Calculated properties

* monoclinic ZrO2 [P21/c], interstitial C, charge -1, spin 1/2, about C1 symmetry, nucleus: Zr with 7 O at 2.05 to 2.34 Å and 1 C at 2.47 Å, 2.47 Å from the atom with the most spin: r2SCAN on HSE06 geometries (remark: this charge is never the stable one) quadrupole interaction constant eQV_zz/h for zirconium-91 -27.1 MHz, spin-up minus spin-down electron count in the atom's Voronoi cell 0.104 electrons